PBEsol on r²SCAN geometries run on Nb2N (diniobium nitride) (space group P-31m), Cd diffusion by exchange with a vacancy, substituting for Nb, as a complex with a vacant Nb site (remark: not checked against measurements; activation energies built on it missed their lab check) finished: E_m in the (001) plane = 3.44 eV, E_m (3D), upper bound = 3.81 eV, peak energy of the highest impurity–vacancy exchange step, measured from the most strongly bound impurity–vacancy pair = 0.92 eV
BEEF-vdW on rev-vdW-DF2 geometries run on adsorbate-free monoclinic ZrO2(001) surface, ordered monolayer of the alcohol C18H38O (R-OH → RO* + H*, R = octadecyl, H* on a surface anion), surface density 2.48 molecules per nm², 2 in each cell (remark: this kind of calculation missed its lab check; such changes were mostly too negative; the surface may rebuild to a lower form) finished: coating-induced work function change Δφ from the vacuum level shift under flat-band conditions = -1.08 eV
DD-PBE0 on HSE06 geometries run on m-hafnia, nearest-neighbor Ba_Hf–Li_i pair, charge 0, spin 1/2, about C1 symmetry, nucleus: Hf with 7 O at 2.00 to 2.35 Å, 2.13 Å from the atom with the most spin (remark: this charge is never the stable one; the isotropic part lacks core polarization) finished: Hf-177 isotropic HFCC = -12.7 MHz, dipolar ¹⁷⁷Hf hyperfine coupling constant T (A∥ = a_iso + 2T) = 0.58 MHz
DFT (r2SCAN) run on amorphous indium-zinc oxide (2:1 In:Zn), In atom (bonded to 6 O; 3.37 Å from the defect) at an O vacancy (charge +2; the missing O was bonded to 3 In; nearest metals In at 2.0 Å, In at 2.0 Å, In at 2.2 Å, In at 3.4 Å and In at 3.4 Å) (remark: not checked against measurements; a learned potential made the glass; without the cell's charged background, about 0.2 eV higher per unit of positive charge; with the core hole its sign may differ) finished: initial-state indium 1s core-electron binding energy minus its mean value in the film without defects = 0.07 eV, In 1s binding energy shift without final-state effects, relative to the same atom in the absence of the defect = 0.14 eV
hybrid DFT (HSE06) run on monoclinic arsenic selenide (space group P2_1/c), W_As, site 4e (3 × Se, mean bond length 2.43 Å) finished: shortest W–Se separation, defect charge -1 = 2.39 Å, magnitude of the W displacement from its lattice site for defect charge -1 = 0.90 Å
r²SCAN+rVV10//rev-vdW-DF2 run on dissociation of adsorbed CH3NCH into adsorbed CH3NC and H on Ni(111) (remark: not checked against measurements) finished: reaction energy for separately adsorbed reactants and products = -0.06 eV
DD-RSH-CAM run on Mg3CdTe4 (space group P-43m), Nb on Mg's site, an ordered alloy finished: luminescence band width at 300 K for capture of a hole by the defect with charge 0 = 0.31 eV
PBEsol ΔSCF on HSE06 geometries run on Si4O5N2-on-silicon system with (001) substrate orientation, N atom (bonded to 3 Si at 1.71 to 1.73 Å; 3.4 Å from the defect's centre; 1.9 Å into the amorphous Si4O5N2 from the interface) at an N dangling bond (backed by two Si) with added F (charge 0; 5.0 Å into the amorphous Si4O5N2 from the interface) in a stack (remark: atoms' shifts narrowly missed their lab check; one small model of the interface) finished: N 1s core-level shift (CLS) referenced to the same atom in the defect-free cell = 0.20 eV, initial-state term of ΔE_B(N 1s) relative to the same atom in the defect-free model = 0.22 eV, N 1s ΔBE, final-state part (with defect minus without, same atom) = -0.02 eV
hybrid DFT (HSE06) run on C (carbon) (space group Fd-3m), Fe_C, charge -1, spin 1/2, about C3v symmetry, nucleus: C with 4 C at 1.52 to 1.55 Å, 3.84 Å from the atom with the most spin, mean of 3 alike finished: ¹³C isotropic hyperfine parameter a_iso = 22.1 MHz, anisotropic ¹³C HFC A_aniso (A∥ = A_iso + 2A_aniso) = 1.76 MHz, local spin population from Voronoi analysis = 0.015 electrons, integrated s spin density inside the atomic PAW sphere = 0.003 electrons, p contribution to the site's PAW-sphere spin magnetisation = 0.008 electrons
r²SCAN+rVV10 run on hexafluorobutadiene adsorbed on bare bixbyite Y2O3(111), coverage 0.52 per nm², intact (remark: not checked against measurements; at best metastable, as a reacted form is lower in r2SCAN+rVV10) finished: adsorption energy, defined as E(adsorbate/surface) − E(surface) − E(free adsorbate) = -2.97 eV
rev-vdW-DF2//r²SCAN+rVV10 run on F-terminated m-ZrO2(-111) (18.0 F nm⁻²), reaction Zr(Me2amd)2* + F* + H(Me2amd)(g) → Zr(Me2amd)3* + HF(g) (Me2amd = N,N'-dimethylacetamidinate) at a top Zr atom (originally bonded to 6 F; already out on the surface, 6.4 Å from its lattice site), restructured surface, 1.33 nm² supercell (remark: not checked against measurements; includes a rearrangement of the surface; the surface has many rebuilt forms, and lower ones may exist; the surface is metastable, as it has a lower form) finished: energy of reaction for ligand uptake = 0.59 eV
harmonic transition-state theory on rev-vdW-DF2 run on the reaction NH3* + Br* → NH2* + HBr* on Mo(321) precovered with 6.3 Br per nm², 1.11 nm² cell (remark: this method missed its lab check on clean surfaces' barriers) finished: log10 of the reverse reaction rate per site in s⁻¹ at unit coverages and 300 °C = 7.9
LAK on r²SCAN geometries run on amorphous indium-zinc oxide (5:1 In:Zn), O atom (bonded to 3 In; 2.80 Å from the defect) at an O vacancy holding one H (charge +1; as H on metal; the missing O was bonded to 4 In; nearest metals In at 2.1 Å, In at 2.2 Å, In at 2.2 Å, In at 2.4 Å and In at 3.8 Å) (remark: such values missed their lab check; a learned potential made the glass; includes a lasting rearrangement of the glass) finished: ¹⁷O C_Q = 5.77 MHz
DFT (r2SCAN) run on non-crystalline In–Ga–Zn oxide with [In]:[Ga]:[Zn] = 2:1:2, In atom (neighbours O at 2.11, 2.13, 2.18, 2.20 and 2.24 Å; H at 1.90 Å; nearest metal Zn at 2.84 Å; 1.9 Å from the defect) at two interstitial H from a split H2 (charge 0; as one H on metal and a hydroxyl; the metals nearest to either H are In at 1.9 Å, Zn at 2.4 Å, Zn at 2.4 Å, Zn at 2.5 Å and Zn at 2.5 Å) (remark: such values missed their lab check, which had only other elements; a learned potential made the glass) finished: ¹¹⁵In nuclear quadrupole coupling constant (C_Q) = 157 MHz, asymmetry parameter of the nuclear quadrupole interaction = 0.36
transition-state theory on rev-vdW-DF2 with r²SCAN+rVV10's prefactor run on isolated In_ad on Cl:Si(100)-(2×1) (one Si–Cl bond per dimer atom) (remark: the same calculation in r2SCAN+rVV10 missed its lab check on barriers) finished: Γ_hop per path in the second easiest direction at 25 °C = 1.4e+06 s⁻¹, Γ_hop per path in the second easiest direction at 100 °C = 2e+07 s⁻¹, Γ_hop per path in the second easiest direction at 250 °C = 4.3e+08 s⁻¹, Γ_hop per path in the second easiest direction at 400 °C = 2.4e+09 s⁻¹
HISS run on hydrogen interstitial defect in a-In-Mg-O, In/Mg = 5/1 (remark: a learned potential made the glass; not checked against measurements) finished: (+1/-1) transition level standard deviation over samples (most stable site per charge, only hydride configurations in the -1 state) = 0.09 eV
rev-vdW-DF2 run on ZrSSe (S-Zr-Se upward) stacked on GaSe in the AbbA BcA configuration, stacking listed bottom to top, anions in uppercase, layers strained to a common in-plane lattice constant (remark: not checked against measurements) finished: VBM relative to the vacuum level above = -6.033 eV, CBM vs. vacuum (top surface) = -5.370 eV
r²SCAN on HSE06 geometries run on 3C-silicon carbide, Au_Si, 3C polytype, charge 0, spin 3/2, about Td symmetry, nucleus: Si with 4 C at 1.89 Å, 4.36 Å from the atom with the most spin, mean of 6 alike (remark: the isotropic part lacks core polarization) finished: A_iso(²⁹Si) = 0.51 MHz, ²⁹Si anisotropic hyperfine parameter b (with A∥ = a + 2b) = -0.10 MHz
r²SCAN+rVV10 run on Co(0001) clean surface, reaction OH* → O* + H* (ligand's decomposition on a metal; following H2O → OH* + H), 0.84 nm² surface cell finished: zero-point energy correction to the activation energy = -0.18 eV, change in the calculated reaction energy on including ZPE = -0.10 eV
r²SCAN+rVV10 run on amorphous SiO2 with 4.1 F per nm², ligand transfer F* + AlH(CH3)2 → H* + AlF(CH3)2, which hands H to a top Si atom (originally bonded to 3 O and 1 F), 1.45 nm² cell (remark: one patch of a glass that a learned potential made; the surface is metastable, as it has a lower form) finished: interatomic H-Si distance in the activated complex (bond made by the reaction) = 1.62 Å, interatomic Al-F distance in the activated complex (bond made by the reaction) = 1.83 Å, interatomic Al-H distance in the activated complex (bond cleaved by the reaction) = 1.76 Å, interatomic F-Si distance in the activated complex (bond cleaved by the reaction) = 1.82 Å, ν_imag of the transition state (lower bound) = 38 1/cm
LAK on r²SCAN geometries run on non-crystalline In–Ga–Zn oxide with [In]:[Ga]:[Zn] = 3:2:1, O atom (bonded to 1 In and 2 Ga at 1.84 to 2.11 Å), melt-quench model no. 3, without defects (remark: such values missed their lab check; a learned potential made the glass) finished: ¹⁷O C_Q = 4.71 MHz
DFT (r2SCAN) run on NbN (niobium nitride) (space group P-6m2), Ti in solid solution, element-rich limits at μ_i = μ_i(pure element) or where a vacancy formation energy reaches zero, other compounds neglected (remark: this method missed its lab check) finished: equilibrium activation energy Q for diffusion via Nb vacancies in the Nb-rich limit, measured from its lowest-energy site = 6.44 eV, Q (V_Nb mechanism, equilibrium, N-rich, from the most stable site) = 3.78 eV
RPBE run on Mn diffusion along the Σ7 (21-30)[0001] symmetric tilt grain boundary in hcp Ru (remark: the same calculation in r2SCAN missed its lab check) finished: E_m(Mn_Ru–V_Ru) along [0001] = 1.40 eV, E_m(Mn_Ru–V_Ru) along [4-510] = 2.15 eV, E_m of the Mn interstitial/interstitialcy along [0001] = 1.33 eV
rev-vdW-DF2 run on CHCHCCHCH2CHC/Pt(111) finished: minimum adsorbate–surface C–Pt distance = 1.96 Å, maximum C–C bond distance in the adsorbate = 1.53 Å